According to DFT (r2SCAN), a regular Si-Si bond near the interface of SiO2 on Si(001) under 1.5% biaxial tension (1.5 Å into the Si from interface 1, at a site bonded to 1 O + 3 Si, Fermi level at the VBM of Si) (remark: one site in one model; not checked against measurements) has an E_form in charge state q = +2, referenced to the as-built neutral configuration of 2.28 eV and an E_form in charge state q = 0, referenced to the as-built neutral configuration of 0.00 eV.